Calculated properties

With DFT-r2SCAN, we obtain for an O vacancy holding one H in amorphous Ga-Zn oxide (Ga:Zn = 2:1) (charge +1, H coordinated by 2 Ga (1.61 Å, 1.95 Å), nearest-neighbour O of H at 2.58 Å) (remark: a learned potential made the glass; this method's wavenumbers just missed their lab check) a highest hydrogen mode frequency, harmonic of 1710 1/cm and a net Bader charge of H of -0.45 e.
With r2SCAN-D4//ωB97X-D3(BJ), we obtain for the gas-phase dissociative ionization e⁻ + Ir(cod) → Ir⁺ + cod + 2 e⁻ (cod: 1,5-cyclooctadiene) (remark: not checked against measurements; includes a large, rough spin-orbit shift; a ground state's spin is unsure) a minimum energy thermochemically required for the reaction at 0 K of 12.39 eV.
Calculations on an O atom (bonded to 2 In and 1 Ga; 2.50 Å from the defect) at interstitial H (charge +1; as a hydroxyl; nearest metals In at 2.6 Å, Zn at 2.7 Å, In at 2.8 Å, Ga at 3.0 Å and In at 3.1 Å) in low-density amorphous InGaZnO4 (5.53 g/cm³) with DFT-r2SCAN (remark: not checked against measurements; a learned potential made the glass; without the cell's charged background, about 0.2 eV higher per unit of positive charge; with the core hole its sign may differ) yield an initial-state oxygen 1s core-electron binding energy minus its mean value in the film without defects of -0.45 eV and an O 1s BE shift (initial state only, same atom, defective minus pristine) of 0.07 eV.
Calculations on a Pt_Si center in β-Si3N4 (charge -1, spin 1/2, about C1 symmetry, nucleus: Si with 4 N at 1.66 to 1.74 Å, 3.11 Å from the atom with the most spin) with r2SCAN on HSE06 geometries yield a Voronoi spin population of the atom of 0.004 electrons.
With scalar-relativistic CCSD(T), we obtain for a neutral In atom interacting with a neutral Ir atom in vacuum (b = 0 trajectory on the lowest electronic state found, as a function of relative translational energy) (remark: not checked against measurements) a minimum internuclear distance at a collision energy of 300 eV of 0.996 Å.
Calculations on a W_Ti center in tetragonal Al3Ti in I4/mmm, #139 (tetragonal D0_22-ordered, space group I4/mmm (No. 139)) with r2SCAN + defect scattering theory (remark: not checked against measurements) yield a direction-averaged residual resistivity per atomic percent in the dilute limit of 11.8 μΩ cm per at.%, an a-axis residual resistivity per atomic percent in the dilute limit of 10.7 μΩ cm per at.% and a c-axis residual resistivity per atomic percent in the dilute limit of 14.2 μΩ cm per at.%.
Calculations on gaseous Ti(OMe)3⁻ (singlet, anion of: trimethoxotitanium) with ωB97X-D3(BJ) (remark: more diffuse functions might bind the anion more) yield a Hirshfeld charge q(Ti) of 0.10 e and a Hirshfeld q(OMe) per ligand of -0.37 e.
With PBE0-D3(BJ)/SMD//B3LYP-D4, we obtain for the aqueous cleavage of the B-N bond of B(OH)2-NHB(NH2)2 (a cluster model of boron nitride) by F⁻ (3 additional explicit waters, etchant concentration 1 mol/L, associative mechanism, alternative to the lowest-energy path located) (remark: this method missed its lab check) an effective activation Gibbs energy at 25 °C (maximum rise above the lowest preceding minimum, reactants included) of 79.3 kJ/mol.
Calculations on the reaction Al(HCOO)3* → Al vacancy + Al(HCOO)3(g) at a top Al atom (originally bonded to 3 F and 3 O) on F-terminated α-Al2O3(0001) (10.2 F/nm²) (rebuilt surface geometry, in-plane cell area 1.37 nm²) with HSE06-D3(BJ)//r2SCAN+rVV10 (remark: not checked against measurements; the starting site has a lower form; the surface has many rebuilt forms, and lower ones may exist) yield a desorption energy of the volatile etch product of 5.52 eV.
With r2SCAN+rVV10, we obtain for O-covered W(110) at a coverage of 1.2 O atoms/nm², starting from the clean surface (0.85 nm² supercell) a mean net atomic charge (Bader) before modification, surface W that gains 1 added O neighbours of -0.07 e, a mean atoms-in-molecules (AIM) Bader charge after the modification for surface W having 1 added O in its coordination shell of 0.30 e, a mean d(W–W) of intact back bonds, pre-modification, surface W receiving 1 added O of 2.717 Å and an average length of the unbroken W–W back bonds after surface modification, for surface W atoms with 1 added O attached of 2.744 Å.
Calculations on SiBr3CH3 on the silicon-terminated (021) surface of C49-phase TiSi2 (lattice parameters a < c < b) with RPBE//rev-vdW-DF2 (remark: the same calculation in rev-vdW-DF2 missed its lab check) yield an adsorption energy E_ads (negative = bound) of 0.20 eV and a ΔE_form (ref. CH4(g), SiH4(g), HBr(g), H2(g)) of -1.66 eV.
Calculations on the aqueous cleavage of the Si-O bond of Si(CH3)2F-OSiH3 (a cluster model of a low-k organosilicate) by HF2⁻ (3 further explicit waters, etchant at 1 mol/L, associative path) with ωB97M-V/SMD//B3LYP-D4 (remark: this method missed its lab check) yield an E_elec(RC) rel. to isolated reactants of -25.9 kJ/mol, a TS1 electronic energy relative to the free reactants (Si-F bond forms) of -11.5 kJ/mol, an electronic energy change on forming the intermediate adduct from the isolated reactants of -22.3 kJ/mol, an electronic energy of the second transition state (Si–O bond breaking with hydrogen transfer) with respect to the isolated reactants of 0.9 kJ/mol and an E_elec(PC) rel. to isolated reactants of -25.9 kJ/mol.
Calculations on a C atom (bonded to O and 2 C, and to O of the surface) of intact adsorbed acetylacetone (enol) on hydroxyl-covered monoclinic ZrO2(-111) with a bridging OH density of 4.5 × 10¹⁴ cm⁻² (θ = 0.75 nm⁻²) with r2SCAN on r2SCAN+rVV10 geometries (remark: at best metastable, as a reacted form is lower; a bond of the surface opens) yield a ground-state Bader charge of C of 1.03 e, a Bader charge of C with the core hole (hole charge included) of -0.10 e and a Bader electrons gained by the adsorbate upon core-hole creation (overestimates the charge transfer) of 0.55.
With r2SCAN+rVV10, we obtain for the Ir2 cluster on a (101)-oriented α-cristobalite SiO2 substrate with NH2 at an areal density of 4.9 nm⁻² (no reaction with the surface) (remark: this method missed its lab check; may include a change of the surface itself; rests on an intact structure that is metastable against reacting with the surface; the surface is metastable, as it has a lower form) an energy of the heaped or upright form less the flat-lying form of 0.32 eV.
With r2SCAN+rVV10, we obtain for wz-AlN:Mg,Hf with 8.33% Mg and 8.33% Hf as percentages of all cation sites ((0001) growth plane, +1% biaxial strain, one quasi-random Al40Mg4Hf4N48 simulation cell, free of domain walls) (remark: not checked against measurements) a piezoelectric modulus e33 of 2.16 C m⁻², a piezoelectric modulus e31 of -0.62 C m⁻², a piezoelectric modulus e15 of -0.24 C m⁻² and an effective piezoelectric stress coefficient e31,f of a clamped film of -1.52 C m⁻².
Calculations on a Sb_Sc center in monoclinic ScAl7N8 in Cm, #8 (ordered alloy) with DFT-r2SCAN (remark: this charge state isn't settled) yield a Bader charge of the Sb atom in charge state -2 of 0.36 e.